Computed values

[r²SCAN ΔSCF on r²SCAN+rVV10 geometries] hydroxylated (-111) surface of monoclinic HfO2 with 2.3 terminal and 2.3 bridging OH groups per nm², Hf atom (in C10H10ClHf; bonded to 10 C and Cl, and to O of the surface) of the adsorbed product of the step O-H* + HfCp2Cl2 → O-Hf(C5H5)2Cl* + HCl, coverage = 0.76/nm2 (remark: not checked against measurements; the product may have lower forms; less sure for a transition metal in a compound): core-level Hf 4f7/2 binding-energy shift (relative to Hf bonded to 2 Cl and 10 C in gaseous HfCp2Cl2) = -0.78 eV, initial-state part of the Hf 4f7/2 shift (relative to Hf bonded to 2 Cl and 10 C in gaseous HfCp2Cl2) = 0.08 eV, final-state (screening) part of the Hf 4f7/2 shift (relative to Hf bonded to 2 Cl and 10 C in gaseous HfCp2Cl2) = -0.86 eV